Crystal, Symmetry, Case, Functional, Remark, Result
GaN, -, "N vacancy adjacent to Ca incorporated on the Ga sublattice, net spin 1 μB at charge +1 and 0 μB at charge 0", HSE06 + one-dimensional multiphonon theory, "from an extrapolated curve; such values missed their lab check badly, and real capture can be far faster", "direct NMP hole capture cross section, 300 K, charge state 0 1e-14 cm²; direct NMP hole capture cross section, 150 K, charge state 0 1.6e-14 cm²; direct NMP hole capture cross section, 450 K, charge state 0 7.5e-15 cm²; direct multiphonon rate coefficient for hole capture at T = 300 K into the defect with initial charge q = 0 1e-07 cm³/s; thermal activation energy of σ_p near 300 K, hole capture by the defect in charge state 0 -0.02 eV"
4H-SiC, -, "Be incorporated on the C sublattice, on the quasi-cubic site of C, net spin 0 μB at charge +2 and 1 μB at charge +1, in a metastable form at charge +1", HISS + one-dimensional multiphonon theory with HSE06 coupling, "it has rearranged away from the named sites; one charge is never the lowest (negative U); from an extrapolated curve; other routes probably dominate; such values missed their lab check badly, and real capture can be far faster", σ_n(T = 300 K) for direct multiphonon capture of an electron at a defect of charge +2 1e-21 cm²
Si, -, "H interstitial defect adjacent to a Zn substitutional, net spin 1 μB at charge 0 and 0 μB at charge -1", HSE06 + one-dimensional multiphonon theory, "from an extrapolated curve; near or past the s-wave limit, so it only shows fast capture; such values missed their lab check badly, and real capture can be far faster", "direct NMP hole capture cross section, 300 K, charge state -1 1.3e-13 cm²; direct NMP hole capture cross section, 150 K, charge state -1 1.5e-13 cm²; direct NMP hole capture cross section, 450 K, charge state -1 1.3e-13 cm²; direct multiphonon rate coefficient for hole capture at T = 300 K into the defect with initial charge q = -1 2.1e-06 cm³/s; thermal activation energy of σ_p near 300 K, hole capture by the defect in charge state -1 0.00 eV"
monoclinic HfO₂, "P2₁/c, #14", "O vacancy adjacent to Nb incorporated on the Hf sublattice, on the O site with 3 Hf neighbours at a mean 2.08 Å, net spin 1 μB at charge +2 and 0 μB at charge +1", DD-r²SCAN + one-dimensional multiphonon theory with HSE06 coupling, "a lower electronic state was found; other routes probably dominate; depends on where the coupling is taken; such values missed their lab check badly, and real capture can be far faster", σ_n(T = 300 K) for direct multiphonon capture of an electron at a defect of charge +2 8.3e-19 cm²
β-Si₃N₄, "P6₃/m, #176", "N vacancy, on the N site with 3 Si neighbours at a mean 1.74 Å, net spin 0 μB at charge -1 and 1 μB at charge -2, in a metastable form at charge -2", r²SCAN + one-dimensional multiphonon theory with HSE06 coupling, "such values missed their lab check badly, and real capture can be far faster", σ_n(T = 300 K) for direct multiphonon capture of an electron at a defect of charge -1 6e-19 cm²
α-quartz SiO2, P3221, "B on Si's site, net spin 1 μB at charge 0 and 0 μB at charge -1", DD-r²SCAN + one-dimensional multiphonon theory with HSE06 coupling, "one vibration describes it poorly; the carrier changes its orbital on the way; from an extrapolated curve; other routes probably dominate; such values missed their lab check badly, and real capture can be far faster", "direct NMP hole capture cross section, 300 K, charge state -1 4.6e-19 cm²"
InGaZnO4, P2/m, "vacancy of Ga next to interstitial H, with its cations ordered, net spin 0 μB at charge 0 and 1 μB at charge -1, in a metastable form at charge 0", r²SCAN + one-dimensional multiphonon theory with HSE06 coupling, "one charge is never the lowest (negative U); a lower electronic state was found; other routes probably dominate; such values missed their lab check badly, and real capture can be far faster", "direct NMP hole capture cross section, 300 K, charge state -1 9.5e-16 cm²"
AlN, -, "C incorporated on the N sublattice, net spin 2 μB at charge +1 and 1 μB at charge 0", HSE06 + one-dimensional multiphonon theory, "such values missed their lab check badly, and real capture can be far faster", "direct NMP hole capture cross section, 300 K, charge state 0 2.1e-15 cm²; direct NMP hole capture cross section, 150 K, charge state 0 3.1e-15 cm²; direct NMP hole capture cross section, 450 K, charge state 0 1.6e-15 cm²; direct multiphonon rate coefficient for hole capture at T = 300 K into the defect with initial charge q = 0 2e-08 cm³/s; thermal activation energy of σ_p near 300 K, hole capture by the defect in charge state 0 -0.02 eV"